Rb2PbSnGeSe4 (space group No. 8) by rMS-RPBEl (remark: doubtful: it includes the strain energy of another functional's geometry) => ΔHf -0.6 eV atom⁻¹
PtNi2Ge4 (space group R-3m), (10-11) surface, 9.8 Å film by PBEsol => surface energy σ 1.2 J m-2
Au4In5Sn3 (space group No. 121), point defect Hg_In (site 3 of 3), 10% Hg-doped by r2SCAN => density of states N(E) averaged over approximately EF ± 0.4 eV 0.315 states/eV per atom
HfNAt (space group No. 59) by rVV10 => average electron effective mass 0.41 m_0